Q: What does PBE give for a sheet of GeSnSe4?
A: The ionization potential (IP) is 5.82 eV.

Task: estimate the r²SCAN+rVV10 result for a sheet of GaTe (-2% biaxial strain in its plane).
Answer: ionization potential (IP) 5.56 eV

Q: What does PBEsol give for a two-dimensional crystal of SnGeSe2 (in-plane uniaxial ε = +1.6%, ⊥ shortest lattice translation) (remark: doubtful: the k-points may have missed a band edge, or a crossing of bands)?
A: The ionization potential (IP) is 4.22 eV.

Q: What does r2SCAN give for a two-dimensional crystal of germanium monosulfide (GeS) (fixed GeSe cell)?
A: The ionization potential (IP) is 5.50 eV.

Q: What does HSEsol give for a sheet of BiGe2SbS5 (+2.25% biaxial strain in its plane) (remark: doubtful)?
A: The ionization potential (IP) is 6.07 eV.

Q: What does PBEsol give for a two-dimensional crystal of Al2SeS?
A: The ionization potential (IP) is 5.99 eV.

Q: What does PBEsol give for a two-dimensional crystal of ScSbSe2Te (biaxially strained in plane by +0.5%) (remark: doubtful)?
A: The ionization potential (IP) is 4.72 eV.

Task: estimate the PBE+SOC result for a two-dimensional crystal of SnSb2Te4 (remark: doubtful: the k-points may have missed a band edge, or a crossing of bands).
Answer: ionization potential (IP) 4.91 eV

Task: estimate the RPBE+D3 result for a two-dimensional crystal of bismuth telluride (Bi2Te3).
Answer: ionization potential (IP) 5.28 eV

Task: estimate the PBE result for a two-dimensional crystal of YInS2Cl2 (remark: doubtful).
Answer: ionization potential (IP) 7.12 eV

Q: What does PW91 give for a sheet of W2SSe3 (+3% uniaxial strain in its plane, at right angles to a shortest lattice vector) (remark: doubtful)?
A: The ionization potential (IP) is 5.21 eV.

Task: estimate the PBE+SOC result for a two-dimensional crystal of indium monotelluride (InTe).
Answer: ionization potential (IP) 5.27 eV

Task: estimate the PBE result for a sheet of BiAsSe2Te (remark: doubtful).
Answer: ionization potential (IP) 5.86 eV

Q: What does TPSS give for a two-dimensional crystal of tin disulfide (SnS2) (biaxially strained in plane by +1%)?
A: The ionization potential (IP) is 6.94 eV.

Q: What does r2SCAN give for a sheet of Sn3GeS8 (+1% uniaxial strain along a shortest lattice vector)?
A: The ionization potential (IP) is 7.02 eV.

Task: estimate the PBE result for a sheet of VSSe (-0.5% biaxial strain in its plane) (remark: doubtful).
Answer: ionization potential (IP) 5.85 eV

Task: estimate the HSE06@PBE result for a two-dimensional crystal of bismuth chloride (BiCl3).
Answer: ionization potential (IP) 8.32 eV

Task: estimate the PBEsol result for a two-dimensional crystal of In2SbAsSe3Te3.
Answer: ionization potential (IP) 5.42 eV

Task: estimate the HSE06 result for a two-dimensional crystal of InB2N3 (in-plane uniaxial ε = +1.5%, ⊥ shortest lattice translation).
Answer: ionization potential (IP) 5.93 eV

Task: estimate the PBE result for a sheet of BiSbSTe2 (+1% biaxial strain in its plane).
Answer: ionization potential (IP) 5.29 eV

Q: What does LDA give for a two-dimensional crystal of InGaSeTe (biaxially strained in plane by +2.4%) (remark: doubtful)?
A: The ionization potential (IP) is 5.39 eV.

Task: estimate the rev-vdW-DF2 result for a two-dimensional crystal of Al6Se5S.
Answer: ionization potential (IP) 6.09 eV

Task: estimate the PBEsol result for a two-dimensional crystal of AlNbAs2Cl2 (fixed AlNbAs2Br2 cell) (remark: doubtful).
Answer: ionization potential (IP) 5.45 eV

Q: What does PBE0@PBE give for a two-dimensional crystal of lead(II) oxide (PbO)?
A: The ionization potential (IP) is 6.07 eV.

Task: estimate the r2SCAN result for a sheet of SrSnF2I2 (remark: doubtful).
Answer: ionization potential (IP) 6.52 eV

Task: estimate the PBE0@PBE result for a two-dimensional crystal of MoSSe (biaxially strained in plane by +2%).
Answer: ionization potential (IP) 6.11 eV

Q: What does HSE06@PBE give for a two-dimensional crystal of Pb5SnO6 (remark: doubtful)?
A: The ionization potential (IP) is 4.88 eV.

Q: What does r2SCAN give for a two-dimensional crystal of HfZrS4 (biaxially strained in plane by +1.5%)?
A: The ionization potential (IP) is 6.86 eV.

Task: estimate the PBEsol result for a sheet of PbSnCl4.
Answer: ionization potential (IP) 6.85 eV

Task: estimate the rVV10 result for a two-dimensional crystal of WMoO6 (remark: doubtful).
Answer: ionization potential (IP) 8.84 eV

Task: estimate the r2SCAN result for a sheet of InS.
Answer: ionization potential (IP) 5.99 eV

Q: What does PW91 give for a two-dimensional crystal of cadmium chloride (CdCl2) (biaxially strained in plane by +2%)?
A: The ionization potential (IP) is 8.15 eV.